Simulation summary

In5GaSb6 (P2), neutral In vacancy (site 1 of 3), 24-atom cell, from the pure elements / PET-MAD-S 1.6 (machine-learned potential) / defect formation energy: 2.75 eV